Relaxed structures from a DFT study of these cases:
- an O vacancy with added H near the interface of amorphous HfO2 on amorphous Al2O3
- an O vacancy near the interface of amorphous HfO2 on amorphous Al2O3

They can include metastable forms and reference structures, such as a clean host or a free molecule. Learned potentials proposed many of the starting structures, and made any amorphous part.

A periodic cell (Al52HHf40O157, charge +3), relaxed in r2SCAN:
250
Lattice="11 0 0 0 11 0 0 0 23.3476" pbc="T T T"
Al 3.347 7.16 0.022
O 0.773 4.499 0.137
Hf 0.075 6.536 0.267
Hf 1.229 9.482 0.3
Hf 4.701 2.243 0.428
O 9.682 3.077 0.497
O 3.794 5.442 0.528
O 2.461 0.139 0.563
O 7.121 7.249 0.616
Hf 8.183 1.839 0.792
Hf 4.51 9.991 1.036
Hf 8.062 8.936 1.065
O 1.808 7.617 1.166
O 10.04 8.195 1.151
O 4.43 7.829 1.359
O 7.483 4.95 1.539
O 8.617 10.985 1.482
O 0.983 1.89 1.668
Hf 5.38 5.771 1.824
O 6.331 9.83 1.794
O 5.074 3.712 1.946
O 4.422 1.095 2.024
O 10.194 5.588 1.993
Hf 0.072 3.711 2.114
O 0.872 9.899 2.306
O 7.072 1.772 2.61
Hf 2.321 0.682 2.766
O 3.456 9.886 2.802
O 1.702 4.367 2.911
Hf 2.891 7.942 3.064
Hf 10.626 8.456 3.129
Hf 8.477 5.246 3.241
O 8.44 9.047 3.155
O 3.919 6.244 3.321
Hf 7.425 10.912 3.348
O 9.562 3.459 3.52
O 6.623 6.416 3.491
Hf 5.273 2.541 3.63
O 1.117 7.258 3.565
O 3.44 1.826 4.121
O 9.37 6.96 4.143
O 7.156 4.038 4.404
O 8.964 0.589 4.511
O 1.254 0.819 4.468
Hf 2.632 4.995 4.498
O 4.548 4.146 4.564
Hf 7.42 7.938 4.678
O 6.314 9.749 4.657
O 10.728 9.202 4.973
Hf 8.399 2.547 5.083
O 6.46 1.582 5.161
O 3.097 8.29 5.185
Hf 10.745 0.132 5.52
O 1.829 3.459 5.532
Hf 5.727 5.503 5.572
O 1.201 6.038 5.742
O 5.691 7.557 5.772
O 7.73 6.178 5.881
O 4.174 0.265 6.013
Hf 4.681 9.33 5.969
Hf 2.623 1.627 6.117
O 9.953 5.094 6.142
Hf 10.323 7.209 6.071
O 10.28 2.133 6.215
O 8.547 8.651 6.173
O 3.784 5.765 6.313
O 1.407 0.052 6.887
Hf 0.579 4.161 6.946
Hf 2.524 7.186 6.931
O 4.338 2.813 6.998
O 8.075 3.168 6.968
Hf 5.645 1.258 7.179
O 0.759 8.242 7.221
O 9.882 10.644 7.429
O 6.227 5.01 7.492
O 7.705 0.811 7.567
Hf 8.364 5.112 7.562
Hf 7.926 9.831 7.607
O 5.865 10.06 7.592
O 1.564 2.48 7.829
O 3.643 8.691 7.795
O 9.5 6.952 7.894
Hf 9.405 1.822 8.117
O 1.545 5.582 8.163
O 10.077 3.856 8.438
Hf 0.602 9.927 8.4
O 3.842 0.763 8.576
Hf 4.919 4.042 8.701
O 5.998 2.346 8.935
O 10.985 0.82 9.387
O 8.415 9.268 9.407
Hf 4.261 9.923 9.381
O 4.182 5.854 9.538
Hf 2.215 1.622 9.581
O 3.147 3.501 9.561
O 8.336 5.49 9.587
O 2.116 10.339 9.737
Hf 9.419 7.356 9.905
O 0.082 8.611 9.942
O 8.871 2.217 10.033
Hf 2.156 5.295 9.966
O 5.751 8.42 10.015
O 5.876 10.927 10.309
O 0.804 3.913 10.537
Hf 9.584 4.105 10.559
O 2.314 7.195 10.582
O 5.614 3.931 10.811
Hf 5.668 1.849 10.895
Hf 4.502 7.228 10.976
O 10.463 6.081 11.075
Hf 7.237 9.623 11.084
O 3.754 1.503 11.192
Hf 10.18 0.916 11.326
O 3.676 9.124 11.251
O 1.316 1.51 11.547
O 8.324 7.874 11.507
Hf 1.559 8.966 11.459
O 8.205 0.311 11.772
O 10.23 2.783 12.133
O 8.221 4.439 12.075
Al 6.487 4.739 12.074
O 6.084 6.481 12.08
O 10.953 10.162 12.1
Al 0.943 3.27 12.191
H 3.292 5.943 12.333
Al 2.763 1.249 12.691
O 6.458 2.089 12.741
Al 10.741 6.311 12.82
Al 7.453 7.331 12.992
O 1.084 7.51 12.986
O 6.79 9.104 13.006
O 0.715 4.842 13.133
O 2.116 10.467 13.192
O 2.285 2.943 13.348
Al 8.092 1.336 13.362
O 4.239 0.655 13.636
O 9.043 6.352 13.591
O 9.812 0.768 13.66
Al 2.624 6.684 13.73
O 6.541 4.588 13.874
Al 0.319 10.695 13.874
Al 8.342 4.554 13.983
O 3.551 8.21 13.973
Al 5.607 1.549 14.225
O 8.621 2.823 14.304
Al 3.572 10.042 14.251
O 4.332 5.866 14.54
O 7.006 0.475 14.561
Al 1.54 4.093 14.688
Al 6.823 9.71 14.682
O 6.73 7.3 14.751
O 0.867 1.223 14.864
Al 10.22 2.135 14.905
Al 4.895 7.548 15.026
Al 5.361 4.596 15.162
O 1.94 5.845 15.156
O 10.818 9.653 15.211
O 10.838 3.827 15.345
O 5.16 9.502 15.306
O 5.197 2.798 15.419
O 8.228 9.161 15.606
O 8.415 5.198 15.798
O 3.053 10.804 15.777
Al 8.217 7.284 15.869
Al 2.183 1.345 16.032
O 2.399 3.201 16.003
O 9.997 7.067 16.196
O 9.649 1.209 16.307
Al 9.323 10.406 16.342
Al 10.242 5.191 16.433
Al 0.06 8.456 16.494
O 4.307 7.342 16.691
O 5.839 4.889 16.898
Al 2.272 6.262 16.873
Al 4.351 10.284 16.991
Al 5.503 2.392 17.181
O 1.623 7.924 17.169
O 5.274 0.722 17.333
Al 7.62 4.651 17.319
O 7.244 2.843 17.371
O 0.706 5.512 17.395
O 7.385 7.144 17.482
Al 8.515 1.643 17.553
O 10.34 9.679 17.63
O 8.008 10.968 17.588
O 2.479 1.544 17.749
Al 2.537 3.388 17.797
Al 5.642 7.609 17.812
O 9.565 4.377 17.939
O 3.187 5.179 17.94
O 5.548 9.327 18.02
O 2.977 10.063 18.204
O 4.398 3.159 18.424
Al 4.9 4.976 18.471
Al 2.123 8.655 18.704
Al 6.897 10.232 18.699
O 1.154 3.554 18.952
O 9.151 2.033 19.125
Al 0.136 5.083 19.079
O 7.647 5.117 19.07
O 5.352 6.577 19.18
Al 10.694 10.367 19.225
Al 2.692 0.504 19.252
Al 8.052 6.979 19.264
O 0.861 0.627 19.534
O 9.778 6.824 19.507
O 7.708 8.847 19.492
Al 8.828 3.8 19.591
O 0.684 8.986 19.685
O 3.084 7.913 19.945
O 1.145 6.254 19.996
O 6.723 0.42 20.08
Al 0.982 2.297 20.193
O 2.745 1.999 20.275
O 5.386 4.427 20.26
Al 3.994 3.2 20.389
O 9.463 10.773 20.391
Al 8.28 1.262 20.529
O 10.267 4.216 20.547
Al 0.032 7.554 20.481
O 3.78 10.651 20.536
Al 2.722 6.307 20.796
O 7.841 3.022 20.857
Al 5.754 6.091 20.986
O 7.309 6.972 21.002
O 3.022 4.53 21.13
Al 4.008 8.882 21.14
Al 7.286 8.717 21.201
Al 5.307 0.292 21.25
O 5.076 2.225 21.42
O 5.696 9.375 21.478
Al 6.394 3.477 21.647
O 4.356 6.968 21.722
O 0.492 2.407 21.907
Al 9.577 10.631 22.136
O 0.113 8.097 22.189
O 8.5 1.006 22.31
Al 10.401 3.87 22.346
O 6.409 5.091 22.402
O 1.972 6.343 22.446
O 8.418 9.309 22.432
O 9.477 5.557 22.714
O 3.159 8.97 22.778
Al 2.531 4.553 22.907
O 0.128 10.961 22.865
O 5.17 0.35 23.036
O 2.84 2.781 23.233
Al 1.363 1.526 23.273
O 6.622 2.706 23.295
Al 7.798 5.743 23.29

A periodic cell (Al52HHf40O157, charge +4, net moment 1 μB), relaxed in r2SCAN:
250
Lattice="11 0 0 0 11 0 0 0 23.3476" pbc="T T T"
Al 3.335 7.174 0.021
O 0.772 4.514 0.145
Hf 0.084 6.55 0.237
Hf 1.218 9.491 0.3
Hf 4.702 2.278 0.44
O 9.684 3.105 0.505
O 3.783 5.461 0.54
O 2.46 0.153 0.573
O 7.133 7.253 0.638
Hf 8.183 1.867 0.789
Hf 8.092 8.938 1.033
Hf 4.518 10.011 1.02
O 10.086 8.237 1.13
O 1.8 7.623 1.195
O 4.426 7.831 1.364
O 8.606 0 1.461
O 7.515 4.978 1.576
O 0.974 1.907 1.666
Hf 5.428 5.798 1.774
O 6.343 9.813 1.773
O 4.431 1.118 2.033
O 5.087 3.744 1.96
O 10.216 5.634 2.016
Hf 0.054 3.731 2.099
O 0.917 9.899 2.33
Hf 2.319 0.681 2.743
O 7.105 1.789 2.66
O 3.496 9.899 2.822
O 1.713 4.357 2.904
Hf 2.956 7.953 3.067
Hf 10.719 8.373 3.101
O 8.488 9.051 3.13
Hf 8.497 5.292 3.306
Hf 7.43 10.893 3.282
O 4.014 6.279 3.402
O 9.553 3.491 3.532
O 6.639 6.494 3.452
Hf 5.276 2.581 3.646
O 1.23 7.196 3.646
O 3.44 1.804 4.128
O 9.479 7.011 4.147
O 7.079 4.013 4.322
O 1.217 0.851 4.439
O 8.931 0.558 4.511
Hf 2.585 5.048 4.454
O 4.487 4.171 4.571
Hf 7.507 7.986 4.683
O 6.338 9.784 4.653
Hf 8.371 2.525 5.026
O 10.799 9.174 4.952
O 6.421 1.628 5.246
O 3.193 8.256 5.252
Hf 5.784 5.591 5.351
Hf 10.72 0.118 5.473
O 1.805 3.541 5.564
O 7.835 6.088 5.631
O 5.78 7.599 5.814
O 1.331 6.083 5.881
Hf 2.562 1.647 6.031
Hf 10.472 7.248 6.047
Hf 4.747 9.367 5.972
O 4.135 0.276 6.175
O 10.261 2.069 6.174
O 10.108 5.139 6.168
O 8.58 8.687 6.199
O 3.899 5.648 6.537
O 4.251 2.766 6.824
O 1.409 0.059 6.858
O 8.158 3.21 6.901
Hf 2.64 7.214 7.018
Hf 0.7 4.277 7.088
Hf 5.647 1.318 7.232
O 6.332 5.037 7.269
O 0.88 8.279 7.266
Hf 8.414 5.166 7.412
O 9.908 10.674 7.444
Hf 7.959 9.882 7.62
O 5.899 10.111 7.645
O 7.697 0.873 7.674
O 9.572 6.999 7.843
O 3.698 8.76 7.848
O 1.624 2.524 7.862
Hf 4.681 4.281 8.047
Hf 9.444 1.881 8.067
O 1.703 5.641 8.372
Hf 0.656 10.002 8.357
O 10.095 3.9 8.478
O 4.096 0.934 8.871
O 5.954 2.786 8.874
O 10.989 0.912 9.416
O 4.25 5.989 9.398
O 8.472 9.285 9.412
Hf 4.297 9.959 9.411
O 3.475 3.491 9.527
O 8.224 5.621 9.462
Hf 2.108 1.751 9.688
O 2.115 10.513 9.742
Hf 9.432 7.353 9.838
O 0.216 8.522 9.938
O 8.805 2.222 10.006
Hf 2.446 5.103 10.124
O 5.82 8.562 10.079
O 5.821 0.025 10.535
O 1.218 3.621 10.504
Hf 9.235 4.148 10.509
Hf 5.305 1.975 10.627
Hf 4.699 7.164 10.922
O 3.409 8.754 10.94
O 10.409 5.915 10.965
Hf 7.306 9.711 11.105
Hf 10.115 1.084 11.32
O 3.501 1.547 11.296
O 8.402 7.887 11.505
Hf 1.385 9.151 11.478
O 4.853 3.99 11.636
O 8.235 0.358 11.801
O 1.124 1.494 11.798
O 3.015 6.184 11.8
O 10.187 3.061 12.026
O 7.897 4.358 11.971
O 10.831 10.234 12.071
Al 0.92 3.342 12.221
H 4.093 3.834 12.224
O 6.117 6.454 12.167
Al 6.267 4.682 12.386
O 6.328 2.087 12.614
Al 10.646 6.269 12.687
Al 2.621 1.268 12.83
O 0.896 7.587 12.791
Al 7.5 7.342 12.974
O 6.836 9.098 12.981
O 0.828 4.994 13.095
O 2.05 10.401 13.201
Al 7.998 1.406 13.313
O 2.333 3.065 13.336
Al 2.397 6.721 13.409
O 9.011 6.226 13.491
O 9.818 0.922 13.604
O 4.118 0.65 13.675
O 3.483 8.121 13.877
Al 0.248 10.768 13.854
Al 5.534 1.542 14.129
O 6.528 4.575 14.104
Al 8.322 4.583 14.098
O 8.581 2.861 14.278
Al 3.527 9.992 14.273
O 6.944 0.493 14.496
O 4.402 5.698 14.45
Al 1.606 4.129 14.701
O 6.733 7.294 14.727
Al 6.79 9.724 14.651
O 0.925 1.266 14.799
Al 10.209 2.201 14.886
Al 4.858 7.531 14.949
O 2.245 5.864 15.032
O 10.857 3.895 15.246
O 5.111 9.44 15.188
O 10.769 9.709 15.18
Al 5.334 4.452 15.355
O 5.183 2.671 15.499
O 8.179 9.203 15.616
O 8.444 5.231 15.833
O 3.041 10.776 15.803
Al 8.185 7.346 15.918
O 2.428 3.205 15.994
Al 2.194 1.345 16.051
O 9.989 7.127 16.142
O 9.675 1.255 16.285
Al 10.273 5.247 16.423
Al 9.293 10.443 16.361
Al 0.065 8.509 16.481
O 4.255 7.24 16.602
Al 2.421 6.331 16.841
O 5.86 4.899 16.971
O 1.64 7.965 17.133
Al 4.263 10.301 17.078
Al 5.555 2.293 17.276
O 0.813 5.535 17.251
O 7.272 2.865 17.366
Al 7.66 4.698 17.377
O 5.377 0.611 17.519
O 7.339 7.135 17.475
O 8.018 0.027 17.586
Al 8.566 1.693 17.567
O 10.35 9.724 17.613
O 2.56 1.546 17.742
Al 2.59 3.384 17.796
Al 5.579 7.55 17.776
O 9.648 4.447 17.937
O 3.244 5.153 17.92
O 5.472 9.259 17.927
O 2.913 10.086 18.247
O 4.454 3.13 18.462
Al 4.936 4.941 18.547
Al 6.746 10.342 18.598
Al 2.078 8.667 18.719
O 1.19 3.549 18.9
Al 0.216 5.057 18.972
O 9.16 2.1 19.141
O 7.646 5.146 19.105
O 5.311 6.58 19.186
Al 10.681 10.406 19.226
Al 2.668 0.529 19.294
Al 7.993 7.034 19.272
O 7.571 8.925 19.429
O 0.837 0.678 19.521
O 9.71 6.959 19.497
Al 8.857 3.881 19.619
O 0.658 9.023 19.694
O 1.129 6.292 19.921
O 3.064 7.939 19.952
O 6.696 0.472 20.082
Al 0.969 2.347 20.189
O 2.726 2.02 20.308
O 5.366 4.448 20.32
Al 3.972 3.211 20.445
O 9.441 10.809 20.38
Al 8.266 1.303 20.524
O 10.338 4.245 20.53
Al 10.996 7.577 20.458
O 3.781 10.675 20.555
Al 2.692 6.33 20.782
O 7.872 3.08 20.894
Al 5.742 6.133 21.008
O 7.271 7.045 20.999
O 2.981 4.552 21.129
Al 3.993 8.915 21.147
Al 7.257 8.8 21.152
Al 5.298 0.322 21.272
O 5.076 2.259 21.465
O 5.672 9.414 21.541
Al 6.402 3.518 21.665
O 4.334 6.993 21.732
O 0.482 2.421 21.914
Al 9.571 10.664 22.122
O 0.119 8.102 22.175
O 8.494 1.038 22.312
Al 10.408 3.884 22.333
O 6.41 5.136 22.44
O 1.955 6.361 22.44
O 8.415 9.332 22.407
O 9.483 5.565 22.706
O 3.142 8.987 22.795
Al 2.525 4.57 22.91
O 0.124 10.972 22.867
O 5.185 0.391 23.062
O 2.837 2.801 23.241
Al 1.363 1.544 23.269
O 6.628 2.752 23.321
Al 7.823 5.75 23.316

A periodic cell (Al52HHf40O157, charge +3), relaxed in r2SCAN:
250
Lattice="11 0 0 0 11 0 0 0 23.3476" pbc="T T T"
Al 3.333 7.181 0.051
O 0.774 4.518 0.153
Hf 0.082 6.557 0.24
Hf 1.216 9.501 0.325
Hf 4.707 2.271 0.442
O 9.687 3.108 0.516
O 2.461 0.16 0.583
O 3.781 5.468 0.559
O 7.128 7.273 0.618
Hf 8.185 1.866 0.792
Hf 4.524 10.011 1.044
O 10.088 8.237 1.136
Hf 8.101 8.948 1.062
O 1.782 7.631 1.24
O 4.427 7.835 1.385
O 8.607 10.998 1.454
O 7.522 4.995 1.569
O 0.979 1.915 1.679
Hf 5.434 5.792 1.782
O 6.346 9.816 1.795
O 5.098 3.737 1.948
O 4.445 1.107 2.038
O 10.238 5.649 2.024
Hf 0.07 3.741 2.111
O 0.904 9.909 2.343
O 7.109 1.784 2.63
Hf 2.333 0.692 2.757
O 3.49 9.897 2.835
O 1.716 4.362 2.937
Hf 2.976 7.946 3.119
Hf 10.746 8.342 3.099
O 8.511 9.055 3.139
Hf 8.505 5.293 3.312
Hf 7.434 10.903 3.312
O 4.032 6.272 3.408
O 6.654 6.5 3.442
O 9.567 3.496 3.53
Hf 5.291 2.578 3.643
O 1.255 7.176 3.712
O 3.43 1.852 4.109
O 9.511 7.003 4.15
O 7.088 3.992 4.299
O 8.983 0.544 4.472
O 1.262 0.822 4.459
Hf 2.606 5.035 4.491
O 4.51 4.178 4.554
Hf 7.55 7.977 4.687
O 6.371 9.755 4.662
Hf 8.4 2.503 5.012
O 10.835 9.146 4.954
O 6.462 1.578 5.167
Hf 5.815 5.58 5.34
O 3.24 8.213 5.286
Hf 10.757 0.091 5.478
O 1.825 3.543 5.609
O 7.88 6.042 5.575
O 5.839 7.575 5.831
O 4.169 0.241 6.049
O 1.41 6.069 5.966
Hf 4.78 9.342 5.995
Hf 2.602 1.628 6.052
O 10.301 2.034 6.14
Hf 10.578 7.242 6.051
O 10.197 5.133 6.183
O 8.61 8.658 6.209
O 3.965 5.625 6.549
O 4.308 2.748 6.752
O 1.431 0.054 6.878
O 8.221 3.219 6.864
Hf 2.722 7.18 7.111
Hf 5.67 1.261 7.206
Hf 0.779 4.294 7.179
O 6.391 5.006 7.238
O 0.97 8.264 7.285
Hf 8.476 5.18 7.362
O 9.945 10.633 7.442
O 7.756 0.844 7.496
Hf 7.988 9.86 7.614
O 5.931 10.111 7.632
O 9.672 7.008 7.835
O 1.696 2.55 7.88
O 3.757 8.754 7.893
Hf 9.483 1.831 8.015
Hf 4.761 4.221 8.012
Hf 0.695 9.977 8.387
O 10.079 3.879 8.513
O 1.877 5.582 8.471
O 3.96 0.857 8.638
O 6.006 2.657 8.757
O 0.031 0.896 9.379
O 8.216 5.691 9.37
O 4.394 5.951 9.45
O 8.483 9.301 9.428
Hf 4.289 10.033 9.448
O 3.71 3.405 9.579
Hf 2.204 1.692 9.662
O 2.124 10.492 9.763
O 8.777 2.084 9.903
Hf 9.439 7.334 9.852
O 0.241 8.484 9.96
O 5.83 8.633 10.088
Hf 2.667 5.003 10.24
O 5.871 0.155 10.428
Hf 9.007 4.06 10.394
O 1.377 3.564 10.493
Hf 5.471 2.167 10.707
Hf 4.734 7.22 10.925
O 10.271 5.822 10.954
O 3.423 8.791 10.977
O 7.11 3.904 11.104
Hf 7.291 9.746 11.099
O 3.613 1.449 11.24
Hf 10.117 1.037 11.261
O 8.426 7.929 11.539
Hf 1.386 9.053 11.552
O 8.235 0.365 11.811
O 1.124 1.464 11.778
O 10.107 3.056 11.846
O 3.066 6.235 11.83
O 4.577 3.954 11.926
O 6.178 6.44 12.095
O 10.834 10.203 12.072
Al 0.879 3.273 12.157
Al 6.139 4.669 12.324
H 3.864 3.728 12.563
Al 10.668 6.159 12.645
O 6.327 2.044 12.675
Al 2.677 1.25 12.758
O 0.93 7.469 12.79
Al 7.496 7.333 12.97
O 6.783 9.111 12.975
O 0.74 4.828 13.056
O 2.039 10.431 13.203
Al 7.998 1.406 13.314
O 2.321 3.014 13.319
O 8.967 6.039 13.373
O 9.828 0.96 13.569
Al 2.607 6.666 13.553
O 4.125 0.655 13.703
Al 0.245 10.803 13.839
O 3.478 8.21 13.919
O 6.641 4.596 13.988
Al 5.527 1.559 14.182
O 8.603 2.894 14.217
Al 8.364 4.605 14.308
Al 3.503 10.024 14.294
O 4.384 5.862 14.37
O 6.965 0.518 14.536
Al 6.772 9.753 14.65
Al 1.517 4.148 14.676
O 6.783 7.318 14.732
O 0.853 1.29 14.852
Al 10.194 2.209 14.899
Al 4.855 7.541 14.967
O 1.952 5.897 15.059
Al 5.335 4.637 15.196
O 5.112 9.486 15.248
O 10.734 9.745 15.164
O 10.763 3.933 15.295
O 5.162 2.835 15.397
O 8.154 9.25 15.638
O 2.972 10.781 15.806
O 8.412 5.293 15.931
O 2.339 3.231 15.99
Al 8.155 7.428 15.979
Al 2.158 1.366 16.053
O 9.951 7.168 16.144
O 9.578 1.284 16.271
Al 9.271 10.479 16.359
Al 10.246 5.282 16.496
Al 0.05 8.546 16.453
O 4.271 7.333 16.636
Al 2.291 6.327 16.805
O 5.825 4.945 16.911
Al 4.289 10.33 17.023
O 1.612 7.997 17.121
Al 5.48 2.413 17.167
O 5.278 0.739 17.279
O 7.221 2.9 17.357
Al 7.592 4.71 17.415
O 0.728 5.591 17.37
O 7.316 7.207 17.53
O 7.998 0.027 17.625
Al 8.488 1.706 17.573
O 10.34 9.762 17.601
O 2.493 1.576 17.749
Al 2.53 3.417 17.784
Al 5.556 7.635 17.817
O 3.18 5.2 17.88
O 9.603 4.435 17.978
O 5.503 9.358 18.003
O 2.947 10.1 18.238
O 4.398 3.189 18.424
Al 4.868 5 18.485
Al 2.09 8.688 18.698
Al 6.849 10.278 18.699
O 1.169 3.578 18.945
Al 0.17 5.08 19.048
O 9.12 2.099 19.135
O 7.614 5.167 19.129
O 5.278 6.608 19.192
Al 10.68 10.42 19.221
Al 2.672 0.54 19.276
Al 7.998 7.02 19.308
O 0.842 0.676 19.545
O 9.718 6.921 19.527
O 7.641 8.898 19.513
Al 8.833 3.879 19.621
O 0.649 9.023 19.666
O 1.113 6.286 19.997
O 3.04 7.954 19.965
O 6.69 0.468 20.09
Al 0.986 2.345 20.203
O 2.739 2.026 20.301
O 5.352 4.458 20.291
Al 3.97 3.232 20.419
O 9.443 10.818 20.383
Al 8.26 1.31 20.532
Al 0.001 7.596 20.469
O 10.294 4.244 20.562
O 3.763 10.679 20.571
Al 2.687 6.345 20.812
O 7.846 3.079 20.89
Al 5.715 6.122 21.002
O 7.258 7.017 21.032
O 2.984 4.563 21.148
Al 7.252 8.763 21.223
Al 3.976 8.923 21.159
Al 5.283 0.325 21.272
O 5.062 2.264 21.455
O 5.665 9.407 21.532
Al 6.382 3.518 21.661
O 4.322 6.998 21.741
O 0.492 2.429 21.924
Al 9.576 10.666 22.127
O 0.125 8.124 22.183
O 8.5 1.041 22.31
Al 10.405 3.885 22.351
O 6.38 5.129 22.446
O 8.425 9.335 22.429
O 1.958 6.374 22.475
O 9.477 5.575 22.72
O 3.14 8.986 22.819
Al 2.53 4.574 22.925
O 0.125 10.981 22.878
O 5.183 0.382 23.062
Al 1.365 1.548 23.282
O 6.628 2.741 23.31
O 2.841 2.805 23.257
Al 7.806 5.764 23.302
